rhombohedral Bi2Te3(0001) on top of rhombohedral YOF(0001) was studied in r²SCAN+rVV10 with HSE06 band edges, where its hole barrier from Bi2Te3 into YOF equals 2.10 eV and its electron barrier from YOF into Bi2Te3 equals -4.29 eV.
Within r²SCAN+rVV10 with HSE06 band edges, orthorhombic CuSe2(001)/cubic ZrO2(111), fit 3 (remark: this method failed a lab check: a barrier's change between two metals on one substrate) is found to have a Schottky barrier to the conduction band of 2.22 eV and a Schottky barrier to the valence band of 2.78 eV.